First-principles data

When the reaction HCOOH* → HCO* + OH* on Ru(0001) precovered with 1.3 PhEt per nm² (1.59 nm² cell, PhEt: ethylbenzene) is calculated with optB88-vdW//rev-vdW-DF2 (remark: not checked against measurements; an adsorbed state may be short-lived), the ΔE of reaction with adsorbates at infinite separation is -0.67 eV.

When the elementary step *N(CH3)2 + *NH3 → *HN(CH3)2 + *NH2 on the Mo(111) surface is calculated with rev-vdW-DF2 (remark: not checked against measurements), the ΔE of reaction with adsorbates at infinite separation is -0.07 eV.

When the reaction cyclo[CH(Si)CHCHCHCH]* → (Cp)* + Si* on Si/Ti-terminated C54-TiSi2(131) (axes a < b < c) is calculated with r2SCAN+rVV10//rev-vdW-DF2 (remark: not checked against measurements), the ΔE of reaction with adsorbates at infinite separation is -1.03 eV.

We ran r2SCAN+rVV10 on the reaction SiMe3(NMe2) → C5H14NSi* + H* (by C-H scission; SiMe3(NMe2) = (dimethylamino)trimethylsilane) on bare copper(110) (lateral cell area: 1.08 nm²) (remark: not checked against measurements) and found that its ΔE_rxn (separated reactants → adsorbed products, surface annealed) is -1.37 eV.

We ran optB88-vdW//rev-vdW-DF2 on the reaction NH* → H* + N* on Rh(111) (remark: not checked against measurements) and found that its ΔE of reaction with adsorbates at infinite separation is 0.15 eV.

We ran optB88-vdW//rev-vdW-DF2 on the conversion of adsorbed Ir(CH2CHCH2)3 and adsorbed oxygen into adsorbed Ir(CH2CHCH2)2 and adsorbed CH2CH(CH2)O on Ir(111) (remark: this method puts whole depositions too far uphill) and found that its ΔE of reaction with adsorbates at infinite separation is -2.67 eV.

When the surface step H2* + I* → HI* + H* over Al/Sc-terminated Al3Sc(111) is calculated with RPBE//rev-vdW-DF2 (remark: not checked against measurements), the ΔE of reaction with adsorbates at infinite separation is 1.16 eV.

When the reaction MoCl4* + H2 → MoHCl3* + HCl on amorphous SiO2 with 4.1 OH per nm², carrying the product of O-H* + MoCl5 → O-MoCl4* + HCl (1.45 nm² cell) is calculated with HSE06-D3(BJ)//r2SCAN+rVV10 (remark: not checked against measurements; one patch of a glass that a learned potential made; the precursor's own reaction is doubtful; the slab has a lower form), the ΔEr for non-interacting reactants going to non-interacting products is 0.80 eV.

When iodine transfer to the surface (SiH2I2* → SiH2I* + I*) on tetragonal MoSi2(112) with Si termination and an initial Si adatom density of 16.9 nm⁻² (simulation cell of 1.24 nm² in the surface plane) is calculated with rev-vdW-DF2 (remark: not checked against measurements; the surface itself rearranges; the layer rearranges into a lower form than its reference; the layer has a lower arrangement that the search missed), the ΔE of reaction with adsorbates at infinite separation is -1.45 eV.

When the elementary step Al(CH3)F* → Al(CH3)* + F* at the Al/Ir-terminated (110) surface of IrAl is calculated with rev-vdW-DF2 (remark: this method puts whole depositions too far uphill), the ΔE of reaction with adsorbates at infinite separation is 0.84 eV.

We ran r2SCAN+rVV10 on the reaction [C4H4N]* + Hf(NMe2)4 → NMe2* + [C4H4N]Hf(NMe2)3 (Hf(NMe2)4 = tetrakis(dimethylamido)hafnium) at a full inhibitor layer of pyrrole (bound by pyrrole + OH* → C4H4N* + H2O; 3.3 per nm²), less one molecule per cell, on amorphous HfO2 with 6.7 OH per nm² (1.19 nm² cell) (remark: not checked against measurements; one patch of a glass that a learned potential made) and found that its reaction energy with the products still adsorbed, referenced to the separated reactants is -0.74 eV and its ΔEr for non-interacting reactants going to non-interacting products is -0.02 eV.

We ran RPBE//r2SCAN+rVV10 on the reaction Ru(acac)2(CO)2 → C12H13O6Ru* + H* (by C-H scission; Ru(acac)2(CO)2 = bis(acetylacetonato)dicarbonylruthenium) on bare tungsten(110) (lateral cell area: 1.48 nm²) (remark: not checked against measurements) and found that its reaction energy with the products still adsorbed, referenced to the separated reactants is -1.23 eV.

When the reaction [C2H5O]* + MoO2Cl2 → Cl* + [C2H5O]MoO2Cl at a full inhibitor layer of ethanol (bound by EtOH + OH* → C2H5O* + H2O; 3.4 per nm²) on a-WO3 surface (4.1 OH nm⁻²) representing the native oxide of tungsten (lateral cell area: 1.46 nm²) is calculated with r2SCAN+rVV10 (remark: not checked against measurements; one patch of a glass that a learned potential made), the ΔEr for non-interacting reactants going to non-interacting products is 1.78 eV.

We ran optB88-vdW//r2SCAN+rVV10 on the reaction GeCl4 → GeCl3* + Cl* (opening one of the surface's Si-Si bonds) on Si(100)-(2×1):H with one H per dimer atom (lateral cell area: 1.18 nm²) (remark: not checked against measurements) and found that its reaction energy with the products still adsorbed, referenced to the separated reactants is -1.10 eV.

When the reaction ZrCl4 → ZrCl3* + Cl* on amorphous Si3N4 with surface densities of 4.3 NH2 and 4.3 NH per nm² (lateral cell area: 1.16 nm²) is calculated with r2SCAN+rVV10 (remark: not checked against measurements; its edge-sharing tetrahedra may be unusually reactive; one patch of a glass that a learned potential made; other bonds change too; the slab has a lower form), the reaction energy with the products still adsorbed, referenced to the separated reactants is -2.00 eV.

We ran RPBE//rev-vdW-DF2 on the elementary step *Al(N(CH3)2) → *Al + *N(CH3)2 on the Al termination of Al3Ta(110) (remark: this method puts whole depositions too far uphill) and found that its ΔE of reaction with adsorbates at infinite separation is -0.41 eV.

We ran RPBE//rev-vdW-DF2 on the reaction Cu(CH3CH(CH2)CH3)* → Cu(CH3C(CH2)CH3)* + H* on Al-terminated θ-CuAl2(001) (remark: this method puts whole depositions too far uphill) and found that its ΔE of reaction with adsorbates at infinite separation is 0.27 eV.